Simulation summary

B2AlP3 [P3m1] | DFT-PBEsol (remark: doubtful) | DOS within ~0.4 eV of EF: 0.090 states/eV per atom
Ag2CuIn [P3m1] | DFT (r2SCAN) | DOS within ~0.4 eV of EF: 0.282 states/eV per atom
Ta2N2PBr [Pc] | DFT-PBE | DOS within ~0.4 eV of EF: 0.357 states/eV per atom
ZrTi5N6 [C2/m], +1.2% strain applied along the [100] axis | revTPSS | DOS within ~0.4 eV of EF: 0.407 states/eV per atom
SrHfRu2Ge2 [Pmn21] | AM05 | DOS within ~0.4 eV of EF: 0.602 states/eV per atom
Ti2Ni2Cu2Al9 [P3m1], [0001]–[11-20] shear strain: +3.38% | DFT (r2SCAN) | DOS within ~0.4 eV of EF: 0.447 states/eV per atom | total energy per atom referenced to zero strain: 3.741 meV per atom | shear stress τ: 2.295 GPa
Rh2NiAgAl12 [I4/mmm], at 8 GPa | DFT (LDA) | DOS within ~0.4 eV of EF: 0.333 states/eV per atom
Sn3Si4C5Ge2 [Cm], at 3 GPa | DFT-PBE | DOS within ~0.4 eV of EF: 0.184 states/eV per atom
Ru7B3 [P63mc], -1% biaxial strain in the (10-10) plane | DFT-PBEsol | DOS within ~0.4 eV of EF: 0.840 states/eV per atom | total energy per atom referenced to zero strain: 3.655 meV per atom | direction-averaged in-plane stress σip (positive for tension): -5.133 GPa
GaAl11 [Amm2], +1.12% shear strain between [010] and [001] | PBE+D3(BJ) | DOS within ~0.4 eV of EF: 0.381 states/eV per atom
Ta5VN6 [P-6] | rev-vdW-DF2 | DOS within ~0.4 eV of EF: 0.176 states/eV per atom
HfZrGe2Se8 [C222], at 2 GPa | DFT-PBEsol | DOS within ~0.4 eV of EF: 0.585 states/eV per atom
Co5Pd3Pb2Ge2 [Pmm2], at 4.5 GPa | DFT-PBE | DOS within ~0.4 eV of EF: 0.965 states/eV per atom | spin polarisation in the vicinity of the Fermi level: -26.11 % | maximum local spin moment: 1.176 μB
PbSi5C5Sn [P3m1], at 1 GPa | DFT (r2SCAN) (remark: doubtful) | DOS within ~0.4 eV of EF: 0.117 states/eV per atom
TaNb5N6 [P-6m2] | optB88-vdW | DOS within ~0.4 eV of EF: 0.145 states/eV per atom
Ti3Si3C5 [Cm] | DFT-PBE | DOS within ~0.4 eV of EF: 0.248 states/eV per atom
Cu2FeSSe2 [P3m1], -1% uniaxial strain along [11-20] | DFT-PBEsol | DOS within ~0.4 eV of EF: 0.503 states/eV per atom | spin polarisation in the vicinity of the Fermi level: -12.76 % | maximum local spin moment: 2.563 μB | total energy per atom referenced to zero strain: 0.365 meV per atom | uniaxial normal stress (compression negative): -0.652 GPa
PdPtGeSi [Pm] | r2SCAN+rVV10 | DOS within ~0.4 eV of EF: 0.245 states/eV per atom
NbSn3S8 [P-6m2] | PBE+D3(BJ) (remark: doubtful) | DOS within ~0.4 eV of EF: 0.304 states/eV per atom
RuGe2 [Cmce], +2% biaxial strain in the (001) plane, other dimensions held | DFT (r2SCAN) | DOS within ~0.4 eV of EF: 0.581 states/eV per atom | total energy per atom referenced to zero strain: 12.28 meV per atom | direction-averaged in-plane stress σip (positive for tension): 6.062 GPa
RbFe2S3 [Cmcm], +0.8% strain applied along the [100] axis | DFT (r2SCAN) | DOS within ~0.4 eV of EF: 0.570 states/eV per atom | spin polarisation in the vicinity of the Fermi level: 44.83 % | maximum local spin moment: 2.275 μB
Ba2Pt5Pd5 [Cmmm], (001) in-plane biaxial strain of -0.75% | DFT-PBEsol | DOS within ~0.4 eV of EF: 0.732 states/eV per atom | total energy per atom referenced to zero strain: 1.959 meV per atom | direction-averaged in-plane stress σip (positive for tension): -1.982 GPa
W3TaS4Se4 [P3m1] | r2SCAN+rVV10 (remark: doubtful) | DOS within ~0.4 eV of EF: 0.184 states/eV per atom
Ta4Nb3C7 [R3m], +2% biaxial strain in the (0001) plane, other dimensions held | DFT-PBEsol | DOS within ~0.4 eV of EF: 0.343 states/eV per atom | total energy per atom referenced to zero strain: 20.47 meV per atom | direction-averaged in-plane stress σip (positive for tension): 14.40 GPa
Y2Ni8GaAl [Cmmm], (010) plane strained biaxially by +1%, remaining dimensions unchanged | DFT-PBEsol | DOS within ~0.4 eV of EF: 0.682 states/eV per atom | total energy per atom referenced to zero strain: 3.081 meV per atom | direction-averaged in-plane stress σip (positive for tension): 3.521 GPa
W3Co8Al [R3m] | DFT-PBE | DOS within ~0.4 eV of EF: 1.399 states/eV per atom | spin polarisation in the vicinity of the Fermi level: -22.86 % | maximum local spin moment: 0.910 μB
Hg4Cr2As3I3 [Pm], (100) in-plane biaxial strain of -1.5% | DFT-PBEsol | DOS within ~0.4 eV of EF: 0.249 states/eV per atom | spin polarisation in the vicinity of the Fermi level: 71.52 % | maximum local spin moment: 3.777 μB | total energy per atom referenced to zero strain: 1.598 meV per atom | direction-averaged in-plane stress σip (positive for tension): -0.481 GPa
IrRu [P4/mmm] | PW91 | DOS within ~0.4 eV of EF: 0.966 states/eV per atom
TiTa2C3 [Cmcm] | DFT-PBE (remark: doubtful) | DOS within ~0.4 eV of EF: 0.303 states/eV per atom
Al3V3N8 [P-6] | DFT (r2SCAN) (remark: doubtful) | DOS within ~0.4 eV of EF: 0.160 states/eV per atom
ZrTiN2 [P2/m] | DFT (LDA) | DOS within ~0.4 eV of EF: 0.370 states/eV per atom
Hf2ZrVSe8 [P-3m1], lattice fixed to that of Hf2ZrVS8 | PBE+D3(BJ) | DOS within ~0.4 eV of EF: 0.331 states/eV per atom | spin polarisation in the vicinity of the Fermi level: 38.49 % | maximum local spin moment: 1.105 μB